PBEsol predicts that KCaWNbO₆ (No. 216) (at 2.5 GPa) has a density of states within about 0.2 eV of the Fermi level of 0.230 states/eV per atom.